Relaxed structures from a DFT study of these cases:
- a Ge dangling bond (backed by two Si and one Ge) with added NH2 near the interface of SiO2 on relaxed Si0.25Ge0.75(001)
- a Ge dangling bond (backed by two Si and one Ge) near the interface of SiO2 on relaxed Si0.25Ge0.75(001)

They can include metastable forms and reference structures, such as a clean host or a free molecule. Learned potentials proposed many of the starting structures, and made any amorphous part.

A periodic cell (Ge70H5NO72Si66), relaxed in HSE06:
214
Lattice="11.2212 0 0 0 11.2212 0 0.0683 0.5976 30.4881" pbc="T T T"
O 10.571 5.576 0.139
O 11.137 0.325 0.366
O 3.586 11.12 0.45
Ge 6.674 1.181 0.497
Ge 1.673 7.43 0.495
O 5.379 9.299 0.46
Si 4.8 4.83 0.727
Si 6.685 6.382 0.738
Si 0.974 1.489 0.816
Si 10.086 10.378 0.825
Si 9.636 4.5 0.915
Si 5.882 8.376 1.718
Si 2.765 0.381 1.816
Ge 5.67 2.941 1.931
Ge 2.907 5.825 1.878
Ge 8.34 0.196 2.024
Ge 0.1 8.653 1.965
Ge 11.058 3.042 2.118
Ge 8.309 5.759 2.341
Ge 4.165 1.619 3.328
Ge 1.455 4.422 3.336
Ge 4.293 7.281 3.285
Ge 7.043 9.832 3.32
Ge 1.578 10.041 3.315
Ge 9.856 7.291 3.426
Ge 9.7 1.607 3.516
Ge 7.002 4.199 3.594
Ge 5.578 0.1 4.682
Ge 0.028 0.151 4.74
Si 2.909 8.64 4.744
Si 2.822 3.024 4.755
Ge 0.023 5.801 4.776
Ge 5.56 5.762 4.786
Si 8.47 8.631 4.825
Si 8.43 2.952 4.99
Ge 1.42 1.618 6.123
Ge 1.462 7.245 6.12
Ge 7.049 7.188 6.137
Ge 6.982 1.504 6.186
Si 4.163 4.385 6.169
Si 9.848 4.4 6.197
Si 4.217 9.996 6.154
Si 9.844 10.002 6.166
Ge 2.825 0.186 7.534
Ge 5.574 2.984 7.544
Ge 5.619 8.615 7.532
Ge 11.237 3.004 7.562
Ge 2.807 5.794 7.558
Ge 8.445 5.786 7.569
Ge 11.234 8.618 7.553
Ge 8.449 11.364 7.576
Ge 4.177 1.611 9
Ge 9.821 1.603 8.984
Ge 1.421 4.384 8.997
Ge 7.029 4.363 8.974
Ge 4.203 7.226 8.969
Ge 9.811 7.223 8.995
Ge 1.43 10.008 8.99
Ge 7.033 9.975 8.992
Si 2.825 3.028 10.398
Si 8.446 2.999 10.366
Ge 5.588 5.783 10.368
Ge 11.196 5.768 10.387
Si 2.837 8.627 10.373
Si 8.41 8.609 10.387
Ge 5.605 11.403 10.382
Ge 11.217 11.403 10.411
Ge 1.428 7.205 11.725
Si 9.769 9.987 11.733
Ge 1.444 1.635 11.787
Ge 7.041 1.631 11.754
Si 4.188 4.41 11.766
Si 9.794 4.362 11.754
Ge 6.998 7.213 11.767
Si 4.214 9.994 11.75
Ge 5.634 3.082 13.143
Ge 8.393 5.75 13.126
Ge 11.155 8.57 13.069
Ge 11.216 3.043 13.181
Ge 2.814 5.804 13.181
Ge 5.559 8.612 13.195
Ge 2.887 11.414 13.152
Ge 8.406 11.383 13.151
Ge 1.368 9.974 14.41
Ge 9.773 1.625 14.544
Ge 9.788 7.134 14.531
Ge 4.317 1.645 14.576
Ge 1.415 4.431 14.648
Ge 7.021 9.968 14.615
Ge 6.97 4.489 14.666
Ge 4.12 7.254 14.672
Ge 11.206 11.374 15.847
Si 2.864 3.008 15.943
Si 8.41 3.028 15.929
Si 8.481 8.571 15.933
Si 2.614 8.643 15.979
Ge 11.191 5.842 16.078
Ge 5.562 5.95 16.146
Ge 5.703 11.421 16.077
Si 1.831 1.125 16.959
Ge 3.541 10.599 17.025
Si 10.307 9.539 17.093
Si 0.788 7.806 17.256
Si 7.238 1.61 17.353
Ge 9.912 4.179 17.411
Si 4.257 4.33 17.373
Si 7.081 7.389 17.44
H 10.949 3.139 17.854
O 8.419 0.943 18.313
O 7.819 6.286 18.363
Si 5.524 2.677 18.512
O 3.332 5.117 18.503
O 6.513 8.517 18.512
O 1.598 1.17 18.583
O 9.929 9.999 18.628
O 4.429 1.499 18.758
O 1.007 7.574 18.888
N 3.274 10.586 18.951
Si 8.898 5.412 19.185
H 2.495 9.97 19.163
H 4.092 10.216 19.428
Si 9.039 11.118 19.381
Si 2.978 1.304 19.518
O 0.973 5.045 19.659
O 2.655 2.935 19.811
Si 2.497 4.491 19.763
O 10.001 6.426 19.809
O 6.072 3.127 19.968
Si 0.384 6.522 19.963
Si 6.743 9.122 19.998
O 7.762 10.364 20.04
O 8.122 4.695 20.416
O 9.996 0.632 20.478
O 5.305 9.646 20.572
Si 6.683 4.207 20.975
O 7.243 7.988 21.047
O 3.168 0.914 21.094
O 5.632 5.43 21.062
O 3.03 5.095 21.162
O 4.017 7.492 21.308
O 0.731 7.023 21.455
Si 4.256 5.945 21.717
Si 4.486 8.949 21.809
Si 10.595 11.46 21.945
O 3.201 9.806 22.237
O 10.036 9.964 22.158
O 0.979 11.38 22.179
Si 2.597 11.326 22.339
O 6.868 3.47 22.386
Si 7.006 7.949 22.653
O 9.985 1.249 23.039
Si 0.549 6.845 23.043
O 5.607 8.734 22.973
O 6.959 6.434 23.18
O 4.259 5.797 23.327
O 11.038 5.456 23.409
O 8.203 8.64 23.432
Si 9.72 9.125 23.485
O 10.817 7.984 23.642
O 3.127 0.666 23.764
O 1.964 6.949 23.797
Si 6.607 3.021 23.907
O 5.236 2.2 24.074
O 7.764 1.978 24.324
Si 9.372 1.938 24.361
O 9.89 3.439 24.416
Si 3.241 6.271 24.493
Si 10.168 4.981 24.681
Si 7.209 5.887 24.687
O 6.615 4.381 24.806
O 9.767 10.035 24.778
Si 4.103 1.361 24.855
O 8.805 5.82 24.885
O 2.833 4.984 25.358
O 3.952 7.366 25.44
O 9.824 1.186 25.719
O 3.221 2.415 25.694
O 6.539 6.954 25.718
O 4.752 11.54 25.93
O 11.009 5.155 26.04
Si 10.267 10.886 26.008
O 0.656 10.78 26.14
Si 3.245 3.847 26.414
Si 5.205 7.571 26.44
O 5.237 9.136 26.871
O 4.675 4.162 27.092
Si 4.525 10.562 27.216
O 9.607 10.27 27.351
O 2.924 10.408 27.406
Si 1.45 11.014 27.532
O 2.204 3.824 27.622
Si 10.75 5.07 27.621
O 1.36 1.363 27.849
O 5.014 6.693 27.785
O 9.246 5.572 27.972
O 10.961 3.543 28.16
Si 5.25 5.15 28.226
O 0.594 6.078 28.317
Si 1.197 2.858 28.402
O 6.813 4.755 28.353
O 5.059 11.159 28.647
Si 10.312 9.741 28.703
O 0.649 10.215 28.69
O 10.349 8.146 28.883
Si 8.08 5.431 29.079
Si 0.181 7.077 29.525
H 7.427 2.334 29.741
O 4.53 4.971 29.661
O 7.538 6.829 29.747
O 9.503 10.391 29.933
O 1.572 2.851 29.965
O 8.673 4.481 30.27
Si 5.105 11.338 30.283
H 2.745 9.045 30.444

A periodic cell (Ge70H5NO72Si66), relaxed in HSE06:
214
Lattice="11.2212 0 0 0 11.2212 0 0.0683 0.5976 30.4881" pbc="T T T"
O 10.542 5.597 0.117
O 11.135 0.319 0.363
O 3.583 11.113 0.448
Ge 6.672 1.175 0.496
Ge 1.663 7.424 0.487
O 5.377 9.293 0.457
Si 4.797 4.824 0.725
Si 6.684 6.376 0.735
Si 0.974 1.484 0.806
Si 10.085 10.372 0.826
Si 9.632 4.504 0.902
Si 5.881 8.369 1.715
Si 2.762 0.374 1.814
Ge 5.667 2.933 1.928
Ge 2.902 5.818 1.871
Ge 8.339 0.189 2.024
Ge 0.096 8.646 1.964
Ge 11.058 3.042 2.103
Ge 8.305 5.75 2.339
Ge 4.164 1.608 3.326
Ge 1.455 4.411 3.332
Ge 4.292 7.27 3.279
Ge 7.043 9.822 3.318
Ge 1.577 10.032 3.312
Ge 9.855 7.28 3.424
Ge 9.703 1.603 3.506
Ge 7 4.188 3.591
Ge 0.027 0.142 4.736
Si 2.907 8.628 4.739
Ge 5.578 11.307 4.679
Si 2.82 3.01 4.754
Ge 5.556 5.749 4.783
Ge 0.022 5.787 4.773
Si 8.468 8.618 4.824
Si 8.43 2.94 4.985
Ge 1.422 1.602 6.124
Ge 1.463 7.23 6.116
Ge 7.048 7.172 6.136
Si 4.216 9.978 6.148
Ge 6.984 1.489 6.181
Si 4.163 4.369 6.167
Si 9.848 4.385 6.194
Si 9.845 9.989 6.162
Ge 2.829 0.162 7.532
Ge 5.575 2.965 7.542
Ge 5.614 8.596 7.53
Ge 11.235 8.601 7.549
Ge 11.235 2.988 7.561
Ge 2.805 5.777 7.555
Ge 8.444 5.767 7.567
Ge 8.449 11.348 7.573
Ge 4.183 1.585 8.998
Ge 9.822 1.583 8.984
Ge 7.033 4.339 8.973
Ge 1.419 4.367 8.995
Ge 4.203 7.202 8.97
Ge 9.813 7.204 8.991
Ge 1.435 9.983 8.989
Ge 7.03 9.957 8.986
Si 2.823 3 10.386
Si 8.448 2.977 10.372
Ge 11.193 5.748 10.39
Ge 5.589 5.754 10.366
Si 2.836 8.597 10.379
Si 8.406 8.588 10.375
Ge 5.615 11.383 10.388
Ge 11.222 11.38 10.404
Ge 1.426 7.172 11.739
Si 4.219 9.968 11.745
Si 9.767 9.966 11.714
Ge 1.441 1.617 11.784
Ge 7.054 1.608 11.772
Si 9.794 4.339 11.763
Si 4.191 4.367 11.755
Ge 7.004 7.186 11.758
Ge 8.391 5.726 13.134
Ge 11.131 8.547 13.058
Ge 2.89 11.395 13.136
Ge 11.213 3.017 13.195
Ge 5.632 3.056 13.156
Ge 2.808 5.733 13.173
Ge 5.568 8.581 13.181
Ge 8.441 11.364 13.161
Ge 1.339 9.975 14.366
Ge 9.788 7.106 14.542
Ge 4.323 1.604 14.582
Ge 9.793 1.607 14.593
Ge 4.118 7.194 14.622
Ge 7.049 9.933 14.588
Ge 1.42 4.373 14.681
Ge 6.966 4.471 14.685
Si 2.588 8.588 15.846
Si 8.481 8.549 15.942
Ge 0.048 11.374 15.894
Si 2.864 2.923 15.986
Si 8.395 3.01 15.967
Ge 5.712 11.352 16.039
Ge 11.203 5.82 16.092
Ge 5.545 5.944 16.158
Ge 3.621 10.392 16.985
Si 1.97 0.972 17.055
Si 10.317 9.532 17.072
Si 0.795 7.818 17.226
Si 7.211 1.547 17.353
Ge 9.902 4.184 17.438
Si 4.25 4.292 17.373
Si 7.059 7.402 17.469
H 10.932 3.143 17.904
O 8.415 0.921 18.316
O 7.757 6.249 18.365
Si 5.51 2.633 18.532
O 3.288 5.066 18.496
O 6.536 8.53 18.567
O 9.956 9.991 18.611
O 1.751 1.032 18.701
N 3.485 9.847 18.732
H 3.505 8.842 18.828
O 4.325 1.544 18.892
O 0.987 7.633 18.867
Si 8.88 5.441 19.194
H 4.203 10.226 19.328
Si 9.08 11.111 19.373
Si 2.909 1.582 19.687
O 0.903 5.164 19.679
Si 2.421 4.644 19.797
O 9.937 6.526 19.787
O 2.443 3.075 20.021
O 6.112 3.109 19.96
Si 0.315 6.649 19.964
Si 6.783 9.149 20.047
O 7.836 10.356 20.076
O 8.134 4.713 20.44
O 10.049 0.633 20.458
O 5.408 9.758 20.68
Si 6.696 4.2 20.977
O 5.617 5.398 21.046
O 3.174 0.872 21.096
O 2.997 5.28 21.149
O 7.26 7.99 21.084
O 4.141 7.561 21.309
O 0.654 7.148 21.458
Si 4.294 6.009 21.72
Si 4.564 9.016 21.861
Si 10.607 11.464 21.939
O 10.018 9.982 22.171
O 0.989 11.364 22.2
O 3.252 9.818 22.311
O 6.872 3.467 22.389
Si 2.599 11.308 22.369
Si 7.035 7.945 22.688
O 10.005 1.276 23.017
O 5.662 8.76 23.043
Si 0.551 6.93 23.052
O 6.947 6.42 23.187
O 4.28 5.816 23.325
O 11.015 5.552 23.404
O 8.265 8.569 23.47
Si 9.738 9.164 23.52
O 10.902 8.095 23.728
O 3.117 0.704 23.772
O 1.994 6.968 23.751
Si 6.623 3.017 23.912
O 5.254 2.192 24.074
O 7.79 1.986 24.325
Si 9.401 1.973 24.337
O 9.896 3.485 24.341
Si 3.248 6.285 24.482
Si 10.165 5.018 24.667
Si 7.202 5.884 24.697
O 6.621 4.373 24.815
O 9.706 10.123 24.779
Si 4.11 1.376 24.862
O 8.797 5.837 24.904
O 2.822 4.995 25.335
O 3.945 7.371 25.448
O 9.883 1.258 25.709
O 3.234 2.436 25.693
O 6.527 6.949 25.725
O 4.753 11.55 25.933
O 11.008 5.147 26.029
Si 10.267 10.942 26.007
O 0.654 10.78 26.125
Si 3.241 3.871 26.405
Si 5.2 7.578 26.446
O 5.24 9.145 26.865
O 4.668 4.198 27.077
Si 4.525 10.567 27.215
O 9.608 10.334 27.354
O 2.924 10.407 27.394
Si 1.452 11.02 27.517
O 2.2 3.839 27.613
Si 10.746 5.068 27.611
O 1.368 1.373 27.819
O 5.011 6.713 27.8
O 9.242 5.568 27.961
O 10.961 3.543 28.153
Si 5.246 5.166 28.226
O 6.807 4.762 28.345
O 0.587 6.081 28.306
Si 1.199 2.861 28.389
O 5.055 11.16 28.647
Si 10.313 9.763 28.691
O 0.651 10.234 28.683
O 10.354 8.163 28.841
Si 8.078 5.431 29.073
Si 0.169 7.089 29.506
H 7.423 2.326 29.738
O 4.526 4.97 29.658
O 7.539 6.827 29.744
O 9.503 10.384 29.934
O 1.575 2.837 29.951
O 8.671 4.477 30.26
Si 5.103 11.333 30.285
H 2.738 9.039 30.44
